Simulation summary

KNaLiVS4 (space group I-4, #82) was studied in SevenNet-l3i5 (machine-learned potential), where its bulk modulus equals 21 GPa.
Ti2PtAg (space group P4/mmm, #123) was studied in EAM (force field), where its bulk modulus equals 126 GPa.
Within PBEsol, GaZn2SbSO5 (space group P1) is found to have a bulk modulus of 127 GPa.
La4Ni3PtBi4 (space group P-43m, #215) was studied in MACE-MPA-0 (machine-learned potential), where its bulk modulus equals 85 GPa.
Within HSE06, NbRh2Pd (space group P4/mmm) is found to have a bulk modulus of 264 GPa.
Within PBEsol+D3, NaLi3Se2 (space group P-4m2) is found to have a bulk modulus of 36 GPa.
Ge4S5Te3 (space group P3m1, #156) was studied in rVV10, where its bulk modulus equals 35 GPa.
NbNiCuAl (space group F-43m) was studied in HSE06, where its bulk modulus equals 179 GPa.
Rb3ScCl6 (space group R-3, #148) was studied in PBEsol, where its bulk modulus equals 16 GPa.
Within PET-OMAD-S+D3(BJ) (machine-learned potential), ZnSb2Te (space group R3m) is found to have a bulk modulus of 43 GPa.
Within PET-MAD-S 1.6 (machine-learned potential), Ga4GeSb2Te (space group I-42m) is found to have a bulk modulus of 50 GPa.
ZnRuGa (space group Pmmm, #47) was studied in PBEsol, where its bulk modulus equals 137 GPa.
Within PET-MAD-S 1.6 (machine-learned potential), WMo2C3 (space group Cm, #8) is found to have a bulk modulus of 292 GPa.
Within MACE-MPA-0 (machine-learned potential), SrCaO4 (space group C2, #5) is found to have a bulk modulus of 86 GPa.
Nb4Pt (space group Fmmm, #69) was studied in PBEsol, where its bulk modulus equals 203 GPa.
Ga5N4P (space group Imm2) was studied in GFN1-xTB (tight binding), where its bulk modulus equals 85 GPa.
Within HSE06, TiMo2Mn (space group F-43m) is found to have a bulk modulus of 237 GPa.
Within PBEsol, ZrTi2B2 (space group I4/mmm, #139) is found to have a bulk modulus of 175 GPa.
Within PET-MAD-S 1.6 (machine-learned potential), KLaSnF6 (space group P3, #143) is found to have a bulk modulus of 52 GPa.
Sn3SiO8 (space group R-3) was studied in PBEsol, where its bulk modulus equals 234 GPa.
Lu6Al2O (space group Fm-3m, #225) was studied in SevenNet-0 (machine-learned potential), where its bulk modulus equals 55 GPa.
Within PBEsol, VMnAl (space group I4mm, #107) is found to have a bulk modulus of 190 GPa.
MnPd2 (space group Immm, #71) was studied in PBEsol (remark: not the ground state), where its bulk modulus equals 156 GPa.
Within PBEsol, MgCu2GeTe4 (space group I-42m, #121) is found to have a bulk modulus of 52 GPa.